crystal	symmetry	theory	CIE L*	CIE a*	CIELAB b* (+ yellow, − blue)	chroma C*
Y2MgPd5Zn2	P4/mbm	r²SCAN	83	0.00	13	13